Simulation summary

r2SCAN-D4//ωB97X-D3(BJ) run on gas-phase ion-pair formation e⁻ + SnMe(NH2) → Sn(NH2)⁺ + CH3⁻ + e⁻ (remark: not checked against measurements) finished: thermochemical threshold at 0 K = 9.10 eV
r2SCAN-D4//ωB97X-D3(BJ) run on gas-phase ion-pair formation e⁻ + AlMe2(OAc) → AlMe2⁺ + OAc⁻ + e⁻ (remark: not checked against measurements) finished: thermochemical threshold at 0 K = 9.00 eV
ωB97M-V//ωB97X-D3(BJ) run on gas-phase dissociative ionization e⁻ + Ir(allyl)(CO)2 → Ir(CO)2 + allyl⁺ + 2 e⁻ (remark: not checked against measurements) finished: thermochemical threshold at 0 K = 11.36 eV
PBE0-D3(BJ)//ωB97X-D3(BJ) run on gas-phase dissociative ionization e⁻ + SiMe2Br2 → SiMeBr2⁺ + CH3 + 2 e⁻ (remark: not checked against measurements) finished: thermochemical threshold at 0 K = 10.95 eV